Relaxed structures from a DFT study of the O vacancy at the threading edge (a-type) dislocation in ZnO (P63mc)

They can include metastable forms and reference structures, such as a clean host or a free molecule. Learned potentials proposed many of the starting structures, and made any amorphous part.

The defect in the dipole's cell (O339Zn340), relaxed in r2SCAN:
679
Lattice="27.3351 0 0 1.646 28.0585 -0.0001 0 0 10.4225" pbc="T T T"
Zn 9.114 9.187 -0.001
Zn 21.321 14.102 0
Zn 19.813 16.999 -0.001
Zn 4.525 17.727 0.002
Zn 10.786 17.726 0.002
Zn 7.657 17.77 0
Zn 6.055 20.564 0.004
Zn 9.246 20.568 0.006
Zn 21.279 22.697 -0.001
Zn 4.304 23.245 0.003
Zn 10.977 23.268 0.003
Zn 5.952 25.967 0.002
Zn 9.334 25.993 0.003
Zn 21.335 19.672 0.173
Zn 7.647 23.308 0.233
O 9.133 9.237 1.942
O 6.192 9.267 1.937
O 4.573 12.003 1.946
O 10.75 11.984 1.947
O 22.812 17.014 1.944
O 19.837 17.055 1.949
O 25.767 17.333 1.949
O 18.574 20.191 1.948
O 24.07 20.158 1.944
O 19.632 0.172 1.986
O 23.017 0.192 1.984
O 16.249 0.253 1.985
O 26.455 0.317 1.982
O 12.818 0.435 1.985
O 2.591 0.479 1.986
O 6 0.644 1.984
O 9.375 0.605 1.992
O 17.955 2.921 1.98
O 21.325 2.888 1.979
O 24.711 2.934 1.979
O 14.567 3.034 1.98
O 0.807 3.062 1.98
O 11.132 3.233 1.986
O 4.254 3.276 1.985
O 7.696 3.449 2
O 19.663 5.637 1.973
O 22.996 5.637 1.973
O 16.328 5.713 1.973
O 26.35 5.713 1.973
O 2.407 5.883 1.972
O 12.961 5.863 1.974
O 5.868 6.189 1.988
O 9.523 6.151 1.988
O 21.327 8.438 1.966
O 18.145 8.494 1.964
O 24.514 8.486 1.965
O 15.011 8.644 1.962
O 27.654 8.64 1.961
O 3.359 8.875 1.952
O 11.972 8.857 1.955
O 19.774 11.307 1.96
O 22.877 11.298 1.96
O 25.95 11.445 1.958
O 16.706 11.462 1.958
O 1.626 11.698 1.955
O 13.695 11.696 1.955
O 7.67 12.129 1.953
O 21.322 14.127 1.954
O 24.367 14.24 1.951
O 18.285 14.27 1.953
O 15.29 14.532 1.953
O 27.36 14.519 1.953
O 3.019 14.787 1.955
O 12.297 14.782 1.955
O 6.098 14.935 1.96
O 9.23 14.933 1.96
O 16.877 17.363 1.951
O 1.441 17.577 1.958
O 13.864 17.583 1.957
O 4.53 17.751 1.966
O 7.658 17.787 1.965
O 10.783 17.753 1.966
O 21.347 19.995 2.006
O 15.552 20.371 1.956
O 27.071 20.351 1.954
O 2.867 20.485 1.96
O 12.427 20.497 1.96
O 6.075 20.614 1.976
O 9.226 20.622 1.977
O 21.273 22.734 2.001
O 17.767 22.927 1.983
O 24.786 22.877 1.984
O 14.325 23.132 1.978
O 28.261 23.083 1.976
O 4.353 23.217 1.982
O 10.927 23.243 1.983
O 19.588 25.527 1.991
O 22.968 25.501 1.99
O 26.411 25.633 1.984
O 16.149 25.709 1.985
O 2.542 25.811 1.979
O 5.997 25.901 1.99
O 9.289 25.93 1.991
O 12.713 25.894 1.982
Zn 23.053 21.814 2.544
Zn 6.136 22.51 2.537
Zn 9.149 22.519 2.536
Zn 7.65 24.89 2.525
Zn 16.236 2.138 2.598
Zn 19.632 2.053 2.599
Zn 23.027 2.075 2.598
Zn 26.455 2.2 2.597
Zn 12.806 2.324 2.597
Zn 2.58 2.369 2.597
Zn 6.01 2.536 2.599
Zn 9.366 2.506 2.598
Zn 17.979 4.795 2.598
Zn 21.329 4.761 2.599
Zn 24.689 4.81 2.597
Zn 0.748 4.938 2.595
Zn 14.613 4.91 2.596
Zn 11.189 5.111 2.598
Zn 4.191 5.151 2.599
Zn 7.692 5.356 2.603
Zn 19.72 7.503 2.602
Zn 22.934 7.502 2.602
Zn 16.532 7.571 2.6
Zn 26.132 7.571 2.6
Zn 1.924 7.703 2.596
Zn 13.413 7.691 2.597
Zn 4.935 7.898 2.595
Zn 10.397 7.874 2.597
Zn 18.189 10.349 2.601
Zn 21.323 10.294 2.603
Zn 24.462 10.342 2.601
Zn 15.117 10.5 2.596
Zn 27.545 10.495 2.597
Zn 3.217 10.726 2.588
Zn 12.111 10.711 2.588
Zn 6.154 11.094 2.606
Zn 9.17 11.07 2.606
Zn 22.883 13.143 2.599
Zn 19.757 13.152 2.6
Zn 16.694 13.315 2.592
Zn 25.961 13.296 2.593
Zn 1.621 13.555 2.589
Zn 13.7 13.556 2.587
Zn 4.605 13.844 2.601
Zn 10.714 13.827 2.599
Zn 7.663 13.966 2.609
Zn 21.312 15.956 2.601
Zn 18.246 16.112 2.59
Zn 24.404 16.079 2.589
Zn 15.286 16.391 2.589
Zn 27.364 16.376 2.59
Zn 3.04 16.642 2.597
Zn 12.27 16.638 2.595
Zn 6.104 16.784 2.606
Zn 9.211 16.781 2.606
Zn 22.788 18.83 2.598
Zn 19.871 18.881 2.604
Zn 16.995 19.221 2.588
Zn 25.643 19.187 2.587
Zn 1.342 19.436 2.592
Zn 13.95 19.443 2.592
Zn 4.496 19.619 2.599
Zn 7.652 19.638 2.612
Zn 10.801 19.621 2.599
Zn 19.48 21.889 2.552
Zn 16.004 22.198 2.571
Zn 26.563 22.166 2.566
Zn 2.664 22.342 2.585
Zn 12.604 22.354 2.589
Zn 21.274 24.619 2.594
Zn 24.718 24.746 2.59
Zn 17.827 24.799 2.591
Zn 14.389 25.005 2.593
Zn 28.184 24.954 2.591
Zn 4.283 25.091 2.599
Zn 10.998 25.116 2.602
Zn 19.57 27.416 2.597
Zn 22.973 27.389 2.598
Zn 26.409 27.517 2.596
Zn 16.138 27.597 2.596
Zn 2.537 27.694 2.595
Zn 5.988 27.791 2.599
Zn 9.314 27.819 2.602
Zn 12.706 27.781 2.597
Zn 7.653 8.392 2.781
O 24.414 16.059 4.548
O 19.851 18.832 4.547
O 22.793 18.792 4.539
O 6.004 22.429 4.529
O 9.285 22.433 4.528
O 7.648 25.134 4.521
O 19.632 2.069 4.588
O 23.026 2.095 4.587
O 16.238 2.155 4.588
O 26.452 2.228 4.585
O 12.808 2.345 4.589
O 2.573 2.405 4.587
O 6.006 2.547 4.594
O 9.376 2.521 4.594
O 17.981 4.808 4.58
O 21.328 4.776 4.58
O 24.685 4.828 4.579
O 14.617 4.925 4.58
O 0.742 4.962 4.579
O 11.189 5.131 4.588
O 4.196 5.172 4.588
O 7.696 5.321 4.606
O 19.72 7.508 4.57
O 22.932 7.509 4.57
O 16.535 7.573 4.566
O 26.126 7.577 4.566
O 1.917 7.706 4.559
O 13.418 7.691 4.561
O 4.918 7.897 4.551
O 10.407 7.871 4.555
O 7.645 8.065 4.613
O 18.185 10.344 4.565
O 21.322 10.293 4.567
O 24.465 10.339 4.565
O 15.11 10.489 4.562
O 27.55 10.487 4.562
O 3.223 10.725 4.556
O 12.103 10.706 4.557
O 6.176 11.041 4.553
O 9.147 11.012 4.556
O 19.751 13.142 4.561
O 22.886 13.135 4.561
O 16.681 13.299 4.558
O 25.973 13.283 4.558
O 1.632 13.543 4.559
O 13.688 13.541 4.558
O 4.622 13.819 4.56
O 10.697 13.8 4.56
O 7.663 13.937 4.563
O 21.311 15.938 4.555
O 18.231 16.088 4.551
O 15.282 16.378 4.56
O 27.364 16.365 4.559
O 3.041 16.618 4.564
O 12.268 16.612 4.564
O 6.108 16.764 4.569
O 9.205 16.761 4.569
O 17.005 19.213 4.56
O 25.627 19.183 4.557
O 1.333 19.42 4.567
O 13.958 19.426 4.567
O 4.477 19.581 4.572
O 7.651 19.626 4.582
O 10.82 19.581 4.572
O 19.443 21.918 4.593
O 23.105 21.863 4.594
O 15.997 22.201 4.58
O 26.576 22.173 4.578
O 2.645 22.343 4.579
O 12.625 22.353 4.581
O 21.273 24.603 4.607
O 17.825 24.819 4.592
O 24.722 24.772 4.592
O 14.393 25.024 4.586
O 28.181 24.98 4.585
O 4.274 25.113 4.587
O 11.006 25.134 4.589
O 19.571 27.427 4.595
O 22.972 27.401 4.594
O 26.408 27.544 4.589
O 16.139 27.618 4.59
O 2.53 27.724 4.586
O 5.966 27.845 4.589
O 12.713 27.8 4.589
O 9.332 27.869 4.591
Zn 19.632 0.187 5.207
Zn 23.014 0.21 5.203
Zn 16.251 0.269 5.203
Zn 26.451 0.346 5.201
Zn 2.576 0.521 5.199
Zn 12.821 0.459 5.201
Zn 9.39 0.631 5.2
Zn 5.999 0.662 5.204
Zn 17.955 2.935 5.202
Zn 21.324 2.903 5.202
Zn 24.709 2.954 5.199
Zn 0.805 3.091 5.196
Zn 14.567 3.051 5.197
Zn 4.258 3.303 5.194
Zn 11.132 3.258 5.194
Zn 7.696 3.435 5.198
Zn 19.662 5.642 5.197
Zn 22.996 5.644 5.196
Zn 16.324 5.716 5.191
Zn 26.354 5.721 5.188
Zn 2.427 5.891 5.171
Zn 12.946 5.868 5.175
Zn 5.919 6.235 5.15
Zn 9.482 6.178 5.155
Zn 21.326 8.433 5.203
Zn 18.144 8.486 5.201
Zn 24.513 8.48 5.201
Zn 15.013 8.631 5.197
Zn 27.651 8.629 5.197
Zn 11.982 8.849 5.195
Zn 3.345 8.87 5.193
Zn 6.2 9.222 5.206
Zn 9.114 9.187 5.21
Zn 19.77 11.293 5.207
Zn 22.88 11.285 5.208
Zn 16.698 11.447 5.201
Zn 25.958 11.432 5.202
Zn 1.629 11.686 5.195
Zn 13.691 11.683 5.194
Zn 4.585 11.979 5.198
Zn 10.736 11.958 5.197
Zn 7.67 12.108 5.209
Zn 21.321 14.102 5.211
Zn 18.268 14.245 5.203
Zn 24.382 14.219 5.203
Zn 15.277 14.52 5.193
Zn 27.372 14.509 5.194
Zn 3.029 14.767 5.2
Zn 12.285 14.76 5.198
Zn 6.102 14.92 5.209
Zn 9.226 14.917 5.209
Zn 19.813 16.999 5.21
Zn 22.832 16.965 5.207
Zn 25.771 17.333 5.192
Zn 16.869 17.359 5.193
Zn 1.445 17.565 5.203
Zn 13.859 17.57 5.202
Zn 4.525 17.726 5.208
Zn 10.786 17.726 5.208
Zn 7.657 17.771 5.216
Zn 18.583 20.19 5.201
Zn 24.05 20.157 5.2
Zn 15.559 20.371 5.203
Zn 27.061 20.353 5.203
Zn 2.854 20.486 5.209
Zn 12.437 20.495 5.209
Zn 6.048 20.578 5.206
Zn 9.251 20.583 5.205
Zn 21.279 22.697 5.21
Zn 17.77 22.943 5.204
Zn 24.787 22.897 5.206
Zn 14.343 23.149 5.201
Zn 28.243 23.106 5.201
Zn 4.314 23.236 5.197
Zn 7.644 23.295 5.23
Zn 10.965 23.258 5.196
Zn 19.593 25.53 5.206
Zn 22.963 25.506 5.206
Zn 16.153 25.73 5.204
Zn 26.408 25.658 5.204
Zn 2.531 25.843 5.204
Zn 12.723 25.917 5.205
Zn 5.971 25.96 5.189
Zn 9.314 25.985 5.189
Zn 21.335 19.673 5.384
O 6.192 9.266 7.148
O 19.632 0.173 7.197
O 23.015 0.194 7.195
O 16.251 0.254 7.196
O 26.45 0.321 7.193
O 12.823 0.439 7.196
O 2.572 0.5 7.193
O 9.393 0.625 7.199
O 6 0.653 7.2
O 17.956 2.922 7.191
O 21.324 2.889 7.19
O 24.709 2.937 7.19
O 14.569 3.036 7.191
O 0.801 3.07 7.19
O 11.137 3.241 7.197
O 4.253 3.28 7.196
O 7.697 3.454 7.211
O 19.663 5.638 7.185
O 22.995 5.638 7.184
O 16.329 5.713 7.184
O 26.347 5.716 7.183
O 2.406 5.884 7.184
O 12.963 5.865 7.185
O 5.868 6.191 7.199
O 9.524 6.152 7.199
O 21.327 8.438 7.177
O 18.145 8.494 7.175
O 24.513 8.487 7.176
O 15.012 8.644 7.173
O 27.654 8.64 7.172
O 3.358 8.874 7.163
O 11.972 8.857 7.166
O 9.133 9.236 7.153
O 19.774 11.307 7.171
O 22.876 11.298 7.171
O 25.949 11.445 7.169
O 16.707 11.462 7.169
O 1.625 11.695 7.165
O 13.696 11.694 7.165
O 4.573 12 7.157
O 10.75 11.981 7.158
O 7.67 12.126 7.164
O 21.322 14.127 7.165
O 24.366 14.239 7.162
O 18.286 14.27 7.164
O 15.291 14.531 7.164
O 27.359 14.517 7.164
O 3.016 14.78 7.165
O 12.3 14.774 7.165
O 6.098 14.929 7.171
O 9.231 14.926 7.171
O 22.812 17.014 7.155
O 19.837 17.056 7.16
O 25.764 17.332 7.16
O 16.879 17.362 7.162
O 1.438 17.573 7.168
O 13.868 17.579 7.168
O 4.522 17.727 7.173
O 10.791 17.728 7.173
O 7.658 17.773 7.179
O 21.347 19.996 7.218
O 18.576 20.192 7.16
O 24.068 20.158 7.155
O 15.557 20.371 7.167
O 27.066 20.35 7.165
O 2.858 20.48 7.174
O 12.436 20.492 7.175
O 6.05 20.569 7.178
O 9.252 20.573 7.178
O 21.273 22.735 7.212
O 17.773 22.927 7.194
O 24.781 22.878 7.194
O 14.342 23.134 7.187
O 28.244 23.086 7.185
O 4.314 23.218 7.184
O 10.966 23.245 7.184
O 7.645 23.28 7.189
O 19.59 25.528 7.202
O 22.966 25.502 7.201
O 26.407 25.636 7.195
O 16.154 25.712 7.196
O 2.532 25.818 7.192
O 5.965 25.948 7.184
O 12.723 25.9 7.195
O 9.321 25.976 7.185
Zn 16.237 2.139 7.809
Zn 19.632 2.054 7.81
Zn 23.026 2.076 7.809
Zn 26.452 2.204 7.809
Zn 12.809 2.328 7.808
Zn 2.572 2.386 7.809
Zn 6.01 2.547 7.811
Zn 9.373 2.521 7.811
Zn 17.979 4.795 7.809
Zn 21.329 4.762 7.81
Zn 24.688 4.811 7.809
Zn 0.744 4.944 7.807
Zn 14.614 4.911 7.807
Zn 11.192 5.117 7.81
Zn 4.191 5.155 7.811
Zn 7.692 5.36 7.815
Zn 19.72 7.503 7.813
Zn 22.934 7.503 7.813
Zn 16.533 7.571 7.811
Zn 26.131 7.573 7.811
Zn 1.924 7.704 7.808
Zn 13.415 7.692 7.808
Zn 4.935 7.899 7.807
Zn 10.397 7.875 7.809
Zn 18.19 10.349 7.812
Zn 21.323 10.294 7.814
Zn 24.461 10.342 7.813
Zn 15.118 10.499 7.807
Zn 27.544 10.494 7.808
Zn 3.216 10.725 7.8
Zn 12.112 10.71 7.8
Zn 6.154 11.093 7.817
Zn 9.17 11.069 7.818
Zn 22.882 13.143 7.811
Zn 19.757 13.151 7.811
Zn 16.696 13.314 7.804
Zn 25.96 13.295 7.804
Zn 1.618 13.551 7.801
Zn 13.703 13.552 7.799
Zn 4.604 13.84 7.812
Zn 10.716 13.824 7.81
Zn 7.663 13.962 7.82
Zn 21.312 15.956 7.812
Zn 18.247 16.112 7.802
Zn 24.402 16.078 7.801
Zn 15.29 16.388 7.8
Zn 27.36 16.373 7.801
Zn 3.031 16.63 7.81
Zn 12.28 16.625 7.809
Zn 6.103 16.777 7.818
Zn 9.212 16.774 7.818
Zn 22.787 18.83 7.809
Zn 19.872 18.881 7.815
Zn 16.998 19.219 7.799
Zn 25.64 19.186 7.799
Zn 1.333 19.43 7.804
Zn 13.96 19.437 7.803
Zn 4.476 19.586 7.807
Zn 7.652 19.634 7.807
Zn 10.823 19.586 7.808
Zn 23.05 21.813 7.755
Zn 19.483 21.889 7.763
Zn 16.014 22.196 7.783
Zn 26.554 22.164 7.778
Zn 2.637 22.338 7.793
Zn 12.632 22.351 7.796
Zn 21.274 24.619 7.805
Zn 24.716 24.747 7.801
Zn 17.829 24.8 7.802
Zn 14.395 25.008 7.805
Zn 28.178 24.956 7.803
Zn 4.278 25.096 7.798
Zn 7.649 25.135 7.849
Zn 11.003 25.121 7.801
Zn 19.57 27.417 7.809
Zn 22.973 27.389 7.809
Zn 26.407 27.519 7.808
Zn 16.141 27.599 7.808
Zn 2.53 27.7 7.808
Zn 5.965 27.831 7.805
Zn 12.712 27.787 7.809
Zn 9.335 27.857 7.808
Zn 5.997 22.423 7.851
Zn 9.293 22.426 7.851
Zn 7.653 8.391 7.992
O 19.632 2.069 9.799
O 23.026 2.094 9.798
O 16.238 2.155 9.799
O 26.452 2.228 9.797
O 12.808 2.345 9.801
O 2.573 2.405 9.801
O 6.006 2.546 9.806
O 9.375 2.521 9.808
O 17.981 4.808 9.791
O 21.328 4.776 9.791
O 24.685 4.829 9.79
O 14.617 4.925 9.792
O 0.742 4.962 9.791
O 11.189 5.131 9.8
O 4.196 5.172 9.799
O 7.696 5.321 9.818
O 19.72 7.508 9.781
O 22.932 7.509 9.781
O 16.535 7.573 9.778
O 26.126 7.577 9.777
O 1.917 7.706 9.771
O 13.418 7.691 9.772
O 4.917 7.897 9.762
O 10.407 7.871 9.767
O 7.645 8.065 9.824
O 18.185 10.344 9.776
O 21.322 10.293 9.778
O 24.465 10.339 9.777
O 15.11 10.489 9.773
O 27.55 10.487 9.773
O 3.223 10.725 9.767
O 12.103 10.706 9.769
O 6.176 11.041 9.765
O 9.147 11.012 9.768
O 19.751 13.142 9.773
O 22.886 13.135 9.772
O 16.681 13.299 9.769
O 25.973 13.283 9.769
O 1.632 13.544 9.771
O 13.688 13.542 9.771
O 4.621 13.819 9.771
O 10.698 13.8 9.771
O 7.663 13.937 9.775
O 21.311 15.938 9.767
O 18.231 16.088 9.763
O 24.414 16.059 9.76
O 15.283 16.379 9.771
O 27.364 16.365 9.771
O 3.042 16.619 9.778
O 12.268 16.613 9.778
O 6.106 16.764 9.782
O 9.207 16.761 9.782
O 19.851 18.832 9.758
O 22.793 18.791 9.75
O 17.005 19.212 9.771
O 25.627 19.183 9.769
O 1.334 19.42 9.779
O 13.957 19.427 9.779
O 4.481 19.583 9.784
O 7.651 19.623 9.782
O 10.817 19.583 9.785
O 19.443 21.918 9.805
O 23.105 21.863 9.806
O 15.996 22.201 9.793
O 26.577 22.173 9.791
O 2.648 22.345 9.79
O 6.029 22.446 9.84
O 9.262 22.448 9.839
O 12.623 22.355 9.791
O 21.273 24.603 9.818
O 17.825 24.818 9.803
O 24.722 24.771 9.803
O 14.393 25.023 9.798
O 28.181 24.978 9.797
O 4.273 25.113 9.791
O 7.649 25.12 9.835
O 11.008 25.134 9.792
O 19.571 27.427 9.806
O 22.972 27.401 9.806
O 26.409 27.544 9.801
O 16.139 27.618 9.802
O 2.531 27.726 9.799
O 5.965 27.841 9.798
O 12.712 27.802 9.802
O 9.333 27.865 9.8
Zn 19.632 0.187 10.418
Zn 23.014 0.21 10.415
Zn 16.251 0.269 10.414
Zn 26.451 0.346 10.413
Zn 2.576 0.523 10.416
Zn 12.821 0.459 10.413
Zn 9.389 0.632 10.417
Zn 5.999 0.66 10.413
Zn 17.955 2.935 10.413
Zn 21.324 2.903 10.414
Zn 24.709 2.954 10.411
Zn 0.804 3.091 10.408
Zn 14.567 3.051 10.409
Zn 4.259 3.303 10.407
Zn 11.133 3.258 10.407
Zn 7.695 3.435 10.41
Zn 19.662 5.642 10.409
Zn 22.996 5.644 10.408
Zn 16.324 5.716 10.402
Zn 26.354 5.721 10.4
Zn 2.427 5.891 10.383
Zn 12.946 5.868 10.387
Zn 5.919 6.235 10.362
Zn 9.482 6.178 10.367
Zn 21.326 8.433 10.414
Zn 18.144 8.486 10.412
Zn 24.513 8.48 10.413
Zn 15.013 8.631 10.409
Zn 27.651 8.629 10.409
Zn 11.982 8.849 10.406
Zn 3.345 8.87 10.405
Zn 6.2 9.222 10.418
Zn 19.77 11.293 10.419
Zn 22.88 11.285 10.419
Zn 16.698 11.447 10.412
Zn 25.958 11.432 10.414
Zn 1.629 11.686 10.407
Zn 13.691 11.683 10.406
Zn 4.585 11.979 10.409
Zn 10.736 11.958 10.409
Zn 7.67 12.108 10.421
Zn 18.268 14.245 10.414
Zn 24.382 14.219 10.415
Zn 15.278 14.52 10.405
Zn 27.371 14.509 10.406
Zn 3.029 14.767 10.413
Zn 12.285 14.76 10.412
Zn 6.102 14.919 10.421
Zn 9.226 14.916 10.42
Zn 22.832 16.965 10.419
Zn 25.771 17.333 10.404
Zn 16.869 17.359 10.405
Zn 1.444 17.566 10.416
Zn 13.86 17.571 10.415
Zn 18.583 20.19 10.413
Zn 24.05 20.157 10.412
Zn 15.559 20.37 10.415
Zn 27.061 20.353 10.415
Zn 2.855 20.487 10.418
Zn 12.437 20.496 10.418
Zn 17.77 22.943 10.417
Zn 24.787 22.897 10.419
Zn 14.342 23.149 10.416
Zn 28.244 23.105 10.416
Zn 19.593 25.53 10.417
Zn 22.963 25.505 10.418
Zn 16.153 25.73 10.415
Zn 26.407 25.658 10.415
Zn 2.53 25.843 10.412
Zn 12.724 25.917 10.413
